* non-crystalline In-Zn oxide of metal composition In:Zn = 1:1, O atom (of a hydroxyl; neighbours Zn at 1.90 Å (which has 4 O), Zn at 2.03 Å (4 O), In at 2.35 Å (5 O); H at 1.002 Å; 1.0 Å from the defect) at interstitial H (charge +1; as a hydroxyl; nearest metals Zn at 2.5 Å, Zn at 2.5 Å, In at 2.7 Å, In at 3.0 Å and In at 3.0 Å), smeared by 1 eV, energy axis anchored to the peak position measured for ZnO: LAK with a full core hole on r²SCAN geometries (remark: not checked against measurements; a learned potential made the glass) X-ray absorption cross-section σ at O K-edge peak 1 of 2 0.77 Mb, absolute height of the 2nd of 2 peaks in the oxygen K-edge absorption spectrum 1.72 Mb
* low quartz (SiO<sub>2</sub>), pair made of phosphorus incorporated on the silicon sublattice and the silicon vacancy, total spin moment of 2 μB in the +1 charge state and 1 μB in the 0 charge state: HISS mass-weighted lattice relaxation ΔQ between the +1 and 0 charge states 8.38 amu^½ Å, maximum displacement of any atom between the q = +1 and q = 0 geometries 1.20 angstrom
* antipolar orthorhombic (Pbca) HfO2 with Al on 6.25% of the cation sites and H on 3.12% of the anion sites, stress-free, one quasi-random Hf30Al2O62H2 cell: r²SCAN+rVV10 effective number of nearest neighbors of O 3.4, average bond distance of O to its bonded neighbors 2.114 angstrom
* the gas-phase ligand exchange Mo(CH2CHCH2)Cp(CO)2 + SiH(CH3)3 → MoHCp(CO)2 + Si(CH2CHCH2)(CH3)3: ωB97X-D3(BJ) ΔS‡(298 K, 1 bar) relative to separated reactants on the singlet surface -187.7 J/(mol K), zero-point energy correction to the activation enthalpy from separated reactants (singlet pathway) 3.0 kJ mol⁻¹
* monoclinic ZrO<sub>2</sub>, pair made of lanthanum incorporated on the zirconium sublattice and the oxygen vacancy, charge-state-specific ground-state geometry: DD-r²SCAN (remark: not checked against measurements) E(+1/0) - E<sub>VBM</sub> 4.29 eV, pressure coefficient of the (+1/0) charge transition level with respect to the valence band edge 2 meV/GPa, pressure coefficient of the (+1/0) transition level relative to the conduction band, as depth below the CBM 0 meV/GPa
* formation of the neutral aqueous complex [CuBr<sub>2</sub>(H<sub>2</sub>O)<sub>3</sub>] from [CuBr(H<sub>2</sub>O)<sub>4</sub>]⁺ and Br⁻ with release of H<sub>2</sub>O: ωB97M-V/SMD//B3LYP-D4 with no outer waters (remark: this method missed its lab check; the method's mean absolute error on like measurements is 9.3 log units) log10 of the association constant at 25 °C 6.3, standard Gibbs free energy change for the reaction at 25 °C -35.8 kJ mol⁻¹
* alpha-phase Al<sub>2</sub>O<sub>3</sub> with a clean exposed (0001) plane, ordered monolayer of the carboxylic acid C12H25NO2 (R-COOH → RCOO* + H*, R = 11-aminoundecyl, H* on a surface anion), grafting density 2.56 molecules/nm², 1 per simulation cell: r²SCAN+rVV10 on rev-vdW-DF2 geometries (remark: this kind of calculation missed its lab check; such changes were mostly too negative) coating-induced work function change Δφ from the vacuum level shift under flat-band conditions -0.85 eV
* amorphous mixed oxide of indium, gallium and zinc in the atomic proportions 3:1:1, O atom (bonded to 3 In; 3.10 Å from the defect) at an O vacancy (charge +2; the missing O was bonded to 2 In and 2 Zn; nearest metals Zn at 2.2 Å, In at 2.5 Å, Zn at 2.6 Å, In at 2.7 Å and Zn at 3.6 Å): LAK on r²SCAN geometries (remark: such values missed their lab check; a learned potential made the glass) NQCC C_Q for ¹⁷O 5.06 MHz
* TiAlN<sub>2</sub> (I4<sub>1</sub>/amd), argon at an interstitial site, Ar replaces N and the displaced N goes off-lattice (lowest-energy site), neighbours 3 Al/5 N/3 Ti: r2SCAN Ar vibrational energy ħω (lowest of three modes, frozen host lattice) 33 meV, second-lowest of the three local vibrational mode energies of Ar (host atoms fixed) 40 meV, highest of the three localised-mode energies of argon (frozen host) 43 meV
* non-crystalline ZrO<sub>2</sub> layer over a non-crystalline SiO<sub>2</sub> underlayer, Zr atom (bonded to 7 O at 1.98 to 2.39 Å; 2.9 Å from the defect's centre; 0.9 Å into the amorphous ZrO2 from the interface) at an O vacancy (charge +1; spin moment 1 μB; 2.8 Å into the amorphous ZrO2 from the interface) in a stack: PBEsol ΔSCF on HSE06 geometries (remark: atoms' shifts narrowly missed their lab check; one small model of the interface; the mean of any spin-split line; includes a wider rearrangement of the stack; atoms move off their sites) E<sub>B</sub> − ⟨E<sub>B</sub>⟩ for Zr 3d (average taken inside the amorphous ZrO<sub>2</sub> without the defect) -0.58 eV
* c-BP, gold incorporated on the boron sublattice: DD-RSH-CAM r<sub>min</sub>(Au–P), charge state q = -1 2.23 angstrom, Au displacement from the ideal lattice site, charge state -1 0.13 angstrom
* amorphous mixed oxide of indium, gallium and zinc in the atomic proportions 2:1:3, In atom (bonded to 5 O; to 6 O without the defect; 2.43 Å from the defect) at an O vacancy (charge 0; the missing O was bonded to 2 In, 1 Ga and 1 Zn; nearest metals In at 2.3 Å, In at 2.4 Å, Zn at 2.5 Å, Ga at 3.0 Å and Zn at 3.2 Å): r2SCAN (remark: not checked against measurements; a learned potential made the glass; with the core hole its sign may differ) initial-state In 1s core-level shift (CLS) from the mean In binding energy in the defect-free film 0.17 eV, In 1s binding energy shift in the initial-state approximation, relative to the same atom without the defect 0.40 eV
* WSi2 (I4/mmm), He trapped at a vacancy of W, He next to 10 Si and 4 W, including the vacancy's formation, He taken from He gas, removed W referred to the pure element: r2SCAN (remark: not checked against measurements; vacancy energies converge slowly with the cell's size in this crystal) solution energy without ZPE correction 4.59 eV, ZPE-corrected solution energy 4.70 eV
* diamond cubic Si (Fd-3m), pair made of fluorine at an interstitial site and oxygen at an interstitial site, total spin moment of 0 μB in the +1 charge state and 1 μB in the 0 charge state: r2SCAN (remark: one charge is never the lowest (negative U); this method missed its lab check) E(+1/0) - E<sub>VBM</sub> 0.75 eV, E<sub>CBM</sub> - E(+1/0) 0.02 eV
* diamond (C), substitutional niobium impurity, charge 0, spin 1/2, about D2d symmetry, nucleus: Nb with 12 C at 1.89 to 2.59 Å, part of the defect and with the most spin: HSE06 (remark: transition-metal guests' couplings missed their lab check; the orbital term is left out, and may be large) anisotropic hyperfine constant b of ⁹³Nb (A∥ = a + 2b) -78.6 MHz
* single Ti adatom on bare CoSi2(111), ending in a Si-Co-Si trilayer: transition-state theory on r²SCAN+rVV10 (remark: this method missed its lab check on barriers) single-path hopping rate in the most favourable direction at 25 °C 4.4e-17 s⁻¹, single-path hopping rate in the most favourable direction at 100 °C 3.3e-11 s⁻¹, single-path hopping rate in the most favourable direction at 250 °C 0.00016 s⁻¹, single-path hopping rate in the most favourable direction at 400 °C 0.83 s⁻¹